amorphous Ga-Zn-O with Ga:Zn = 1:1, O atom (bonded to 3 Ga; 3.05 Å from the defect) at an O vacancy (charge 0; the missing O was bonded to 2 Ga and 1 Zn; nearest metals Ga at 1.6 Å, Zn at 1.7 Å, Ga at 2.8 Å, Zn at 3.0 Å and Ga at 3.2 Å) / r2SCAN meta-GGA (remark: such values missed their lab check; a learned potential made the glass) / ¹⁷O quadrupolar coupling constant C_Q 5.07 MHz / quadrupolar asymmetry 0.40
A-La2O3, aluminum–strontium complex (Al_{La}–Sr_{La}), charge 0, spin 1/2, about C1 symmetry, nucleus: O with 1 Al at 1.79 Å and 3 La at 2.49 to 3.24 Å, 2.74 Å from the atom with the most spin / HSE06 hybrid DFT (remark: a lower, rearranged state exists) / principal component of A(¹⁷O) with the smallest absolute value 0.73 MHz / intermediate-magnitude principal value of the ¹⁷O hyperfine tensor 1.29 MHz / largest-magnitude principal value of the ¹⁷O hyperfine tensor -55.3 MHz / core contribution to the ¹⁷O Fermi contact term 16.1 MHz
amorphous In-Ga-O with In:Ga = 3:1, O atom (bonded to 3 In; to 4 In without the defect; 2.75 Å from the defect) at an O vacancy (charge +2; the missing O was bonded to 4 In; nearest metals In at 2.2 Å, In at 2.4 Å, In at 2.7 Å, In at 2.7 Å and In at 3.3 Å) / r2SCAN meta-GGA (remark: not checked against measurements; a learned potential made the glass; includes a lasting rearrangement of the glass; without the cell's charged background, about 0.2 eV higher per unit of positive charge; with the core hole its sign may differ) / O 1s BE shift (initial state only) vs. mean O BE of the defect-free film -0.70 eV / initial-state O 1s core-level binding energy shift relative to the same atom in the defect-free structure -0.25 eV
Mn diffusion along the coincidence interface of Cu(111) with O-terminated α-Al2O3(0001), matched at 13:4 surface cells, rotated by 13.9°, Al2O3 strained by -4.2% and -4.2% / r2SCAN meta-GGA (remark: this method missed its lab check; an idealized interface; metastable, as the host can rebuild around the defect) / relative energy of the substitutional Mn–vacancy pair on Cu sites, referenced to the most stable Mn state there 0.00 eV
otherwise H-terminated Si(001)-(2×1), reaction GeH3SiH3(g) → GeH2SiH3* + H* (dissociative adsorption) at the two atoms of one dimer (bare Si and bare Si), simulation cell of area 2.36 nm² / r²SCAN+rVV10 / change in the slab's outward dipole per supercell on going from the initial surface to the saddle point 0.37 e Å / transition-state Hirshfeld charge of the reacting germanium atom 0.24 e / transition-state Hirshfeld charge of the reacting hydrogen atom -0.06 e / change in the outward cell dipole on forming the adsorbed products, relative to the surface before the step 0.08 e Å
amorphous Ga-Zn oxide (Ga:Zn = 5:1), O atom (bonded to 2 Ga and 1 Zn; 2.61 Å from the defect) at an O vacancy holding one H (charge +1; as H on metal; the missing O was bonded to 2 Ga and 1 Zn; nearest metals Ga at 1.8 Å, Ga at 2.2 Å, Zn at 2.4 Å, Ga at 2.9 Å and Ga at 3.1 Å) / r2SCAN meta-GGA (remark: such values missed their lab check; a learned potential made the glass) / ¹⁷O quadrupolar coupling constant C_Q 3.34 MHz / quadrupolar asymmetry 0.64
Ru(EtCp)2 adsorbed on bare β-Mo2N(001), undissociated, 0.69 molecules/nm² / r²SCAN+rVV10 (remark: partly dissociated, with a bond stretched by over 18%; the surface is metastable, as it has a lower form) / energy cost of deforming the surface to its adsorbed geometry 1.24 eV / energy cost of distorting the adsorbate from its free geometry to its adsorbed geometry 8.88 eV / interaction term of the adsorption energy, with adsorbate and surface in their deformed geometries -13.01 eV
a-In–Ga–Zn–O with cation ratio In:Ga:Zn = 2:1:2, O atom (neighbours Ga at 1.87 Å (which has 4 O), In at 2.08 Å (5 O), In at 2.19 Å (6 O); 3.76 Å from the defect) at an O vacancy (charge 0; the missing O was bonded to 2 In, 1 Ga and 1 Zn; nearest metals Zn at 1.5 Å, Ga at 1.6 Å, In at 2.7 Å, In at 2.7 Å and Zn at 3.2 Å) / LAK with a full core hole on r²SCAN geometries (remark: such values missed their lab check; a learned potential made the glass) / ΔE_onset (O K-edge XAS, relative to the same atom without the defect) -0.32 eV / O K-edge absorption centroid shift relative to the same atom without the defect 0.12 eV